DFT results

Within HSE, Ba₂HfSe₄ (P2₁/m) is found to have a formation energy of -1.94 eV per atom.
Sr2IrPt3Tl4 (P-4m2) was studied in HSE, where its volume per atom equals 24.0 Å³/atom.
Within GGA-PBEsol, Ga₄SiC₄ (P6₃mc) (ε_biax = +1.5% in the (0001) plane, all other strains zero) is found to have a hole effective mass mh* harmonically averaged over directions of 0.467 m_e and a ⟨σ∥⟩ (tension positive) of 6.508 GPa.
SnSi7C8 (R3m) (+2% biaxial strain in the (0001) plane, other dimensions held) was studied in r²SCAN, where its calculated band-gap energy equals 1.26 eV.
PbGeS₂O₈ (R3̄m) (keeping the BaGeS₂O₈ lattice) was studied in GGA-PBEsol, where its calculated band-gap energy equals 2.92 eV.
epsilon-Ti₂N (+2.4% equibiaxial strain in (110)) was studied in r²SCAN, where its N(E) within ~0.2 eV of EF equals 0.482 states/eV per atom, its strain energy equals 19.92 meV per atom and its ⟨σ∥⟩ (tension positive) equals 10.52 GPa.
CrPb (P2₁) was studied in TM, where its total magnetic moment per atom equals 0.00 Bohr magnetons per atom.
AuBSe₂ (I4̄2d) was studied in HSE, where its calculated band-gap energy equals 1.64 eV.